GGA-PBEsol run on 3R β-CuCNS [R3m], +2% uniaxial strain along [11-20] finished: lowest zone-centre optic mode frequency (negative when imaginary) = 127.0 cm⁻¹, average high-frequency dielectric constant = 5.020, n_avg (long-wavelength limit, mean over directions) = 2.240
r²SCAN run on rhombohedral Y2CrN [R-3m] finished: lowest zone-centre optic mode frequency (negative when imaginary) = 73.25 cm⁻¹
HSE run on rhombohedral molybdenum hemicarbide [R-3m] finished: lowest zone-centre optic mode frequency (negative when imaginary) = 164.4 cm⁻¹
r²SCAN run on AlBP2 [Pmn21], +2.25% uniaxial strain along [100] finished: lowest zone-centre optic mode frequency (negative when imaginary) = 114.2 cm⁻¹, direction-averaged lattice contribution to the thermal conductivity at 300 K = 58.16 W m⁻¹ K⁻¹, κ_l,avg (300 K, no isotope scattering) = 58.83 W m⁻¹ K⁻¹
r²SCAN run on cubic Ru4NiPd3P4 [P-43m] finished: lowest zone-centre optic mode frequency (negative when imaginary) = 90.93 cm⁻¹
r²SCAN run on BaCuInSi2 [I-4m2] finished: lowest zone-centre optic mode frequency (negative when imaginary) = 39.62 cm⁻¹
Stillinger-Weber (force field) run on tiemannite (mercury(II) selenide), (110) biaxial strain, ε = -2% finished: lowest zone-centre optic mode frequency (negative when imaginary) = 218.6 cm⁻¹
r²SCAN run on monoclinic HgTl2PbBr4 [C2/m], (010) biaxial strain, ε = -2.25% finished: lowest zone-centre optic mode frequency (negative when imaginary) = 18.82 cm⁻¹, average high-frequency dielectric constant = 5.388, n_avg (long-wavelength limit, mean over directions) = 2.321
SevenNet-l3i5 (machine-learned potential) run on tetragonal Rb2NiBr5 [I4mm] finished: lowest zone-centre optic mode frequency (negative when imaginary) = 31.67 cm⁻¹
r²SCAN run on rhombohedral In2Al2P3As [R3m], constrained to the In2Ga2P3As lattice finished: lowest zone-centre optic mode frequency (negative when imaginary) = 42.12 cm⁻¹
GGA-PBEsol run on orthorhombic MgAs2 [Pna21] finished: lowest zone-centre optic mode frequency (negative when imaginary) = 34.52 cm⁻¹, average high-frequency dielectric constant = 9.397, n_avg (long-wavelength limit, mean over directions) = 3.066
r²SCAN run on tetragonal VIr2Rh [P4/mmm], (110) plane strained biaxially by +2%, remaining dimensions unchanged (remark: doubtful) finished: lowest zone-centre optic mode frequency (negative when imaginary) = 59.60 cm⁻¹
HSE run on CdS [R3m], +2.25% biaxial strain in the (0001) plane, other dimensions held finished: lowest zone-centre optic mode frequency (negative when imaginary) = 33.16 cm⁻¹
GGA-PBEsol run on In2Al3As3P2 [Imm2] finished: lowest zone-centre optic mode frequency (negative when imaginary) = 52.32 cm⁻¹
rVV10 run on trigonal TiPt2S2Se4 [P3m1], at 1 GPa finished: lowest zone-centre optic mode frequency (negative when imaginary) = 27.97 cm⁻¹
GGA-PBEsol run on tetragonal K2MgCdP2 [P-4m2] finished: lowest zone-centre optic mode frequency (negative when imaginary) = 97.27 cm⁻¹